Calculated properties

| compound | space group | theory | remark | alloy formation enthalpy from the R3̄m parent compounds CuSbSeTe and CuSbSTe [meV per atom] |
|---|---|---|---|---|
| Cu₂Sb₂SeSTe₂ | P2/m, no. 10 | r2SCAN+D3(BJ) | doubtful: it includes the strain energy of another functional's geometry | -0.111 |
| Cu₄Sb₄SeS₃Te₄ | Pm, no. 6 | HSEsol | doubtful: it includes the strain energy of another functional's geometry | 0.364 |